According to HISS, Ag11NaSb4O16 (P2) has a calculated band gap of 1.97 eV.